Calculated properties

Task: estimate the rSCAN result for BeCd$_2$Mg$_3$S$_3$Te$_3$ (space group Cm) (remark: doubtful: it includes the strain energy of another functional's geometry).
Answer: ΔH$_{mix}$ relative to Cd$_5$BeS$_3$Te$_3$ (Cm) and Mg$_5$BeS$_3$Te$_3$ (Cm) 27.66 meV atom⁻¹